Computed values

scalar-relativistic r2SCAN gives a pair of neutral B and W atoms in vacuum (lowest electronic state found, spin-unrestricted) a ⟨S^2⟩ at 1.6 Å separation of 3.77 and a ⟨S^2⟩ at 1.8 Å separation of 3.80.
r2SCAN predicts that the 90° Shockley partial in ZnSe (space group F-43m) (Burgers vector 1/6⟨112⟩, line along ⟨110⟩, glide plane (111), core structure: glide set, unreconstructed, dipole array with cores 19 Å apart) (remark: not checked against measurements) has a minimum Zn-Se bond length in the Se core of 2.36 Å and a maximum Zn–Se bond length at the Se core of 2.60 Å.